Q: What does r2SCAN+D3(BJ) give for CsRb2Au3SbAs (R3m) (remark: doubtful: it includes the strain energy of another functional's geometry)?
A: The formation energy per atom is -0.56 eV per atom.